Crystal  Symmetry  Theory  Result
C22H20Mn2N4O12P2  P-1, no. 2  r2SCAN+rVV10  mean combined spin moment of each Mn atom and the polarization it induces 5 Bohr magnetons
FeVO4·H2O  P-1  r2SCAN+U  mean combined spin moment of each Fe atom and the polarization it induces 5 Bohr magnetons